Within r2SCAN meta-GGA, MgV2O5 (Cmcm) (remark: without scattering by spins) is found to have an aa component of the lattice thermal conductivity tensor at room temperature (BTE with r2SCAN force constants) of 6.89 W/m·K, a lattice thermal conductivity along the b axis at room temperature (BTE, r2SCAN) of 4.76 W/m·K, a κL along c at room temperature (r2SCAN-BTE) of 6.97 W/m·K, a direction-averaged phonon thermal conductivity of the isotopically pure crystal at room temperature from the Boltzmann transport equation with r2SCAN of 6.22 W/m·K and a LTC in the direction of easiest heat flow at room temperature from the phonon Boltzmann equation at the r2SCAN level of 6.97 W/m·K. Within r2SCAN+rVV10, the (0001) surface of Ge2Se3 (R-3m) is found to have a work function of 5.14 eV. Within a model fitted to full electron-phonon transport (PBEsol, on bands fitted to HSE06's), ordered In0.5Al0.5N (Pmc21) is found to have a maximum n-type power factor (direction-averaged, from a model fitted to full matrix elements) of 10 μW/(cm K²). Within an index that was given by hand, BaPb2Bi2 (R-3m) (gap: HSE06) (remark: with an index that was given by hand) is found to have a mask-induced best-focus difference between two pitches of 15.7 nm, a layer thickness d (OD = 3, λ = 193 nm) of 80 nm, a contrast for dense lines and spaces on the mask of 94.8 %, a film refractive index at 193 nm of 0.87 and an imaginary part of the film's refractive index at 193 nm of 1.43. Ca6HfO8 (Fm-3m) was studied in Boltzmann equation in the hybrid HSE06, where its ratio of coherences' conductivity κC to total lattice thermal conductivity at room temperature (Boltzmann equation, HSE06) equals 5.41 %, its lattice thermal conductivity anisotropy ratio κ_max/κ_min at room temperature (BTE, HSE06) equals 1.00, its lattice thermal conductivity along the least conductive direction at room temperature (BTE, HSE06) equals 6.86 W/m·K, its phonon ⟨Γ/ω⟩ at room temperature (HSE06, BTE) equals 1.88 % and its orientation-averaged phonon thermal conductivity at room temperature calculated with the HSE06 hybrid functional equals 6.86 W/m·K. Within an optimally tuned hybrid (PBE-based, with a spin-orbit correction), corundum-type Mg4Nb2O9 is found to have a theoretical direct–fundamental bandgap difference (optimally tuned hybrid functional) of 0.00 eV. Within r2SCAN meta-GGA, NiCuAl (Cmcm) is found to have a median-to-maximum ratio of the plasma frequencies along the three principal axes of 0.79, a total solar absorptance of a smooth, flat surface of 34 %, a luminous transmittance in daylight (200 nm film) of 0.00 %, a LSPR quality factor −ε′/ε″ (λ = 555 nm) of 0.61, a R(555 nm) of 56 % and a ΔR between polarizations at 555 nm of 6 points. The (170) surface of TiVB3 (Cmcm) was studied in r2SCAN meta-GGA, where its work function equals 4.62 eV.